| Crystal | Symmetry | Functional | Heat of formation [eV/atom] |
|---|---|---|---|
| AuSrSb | #187 | HSE06 | -1.0 |
| HfTeH₂ | #160 | r2SCAN+SOC | -0.6 |